DFT results

DFT-r2SCAN run on tetragonal Pd₇In intermetallic (space group I4/mmm) finished: lowest q = 0 optical phonon frequency ν_opt (minus sign if imaginary) = 94.41 cm^-1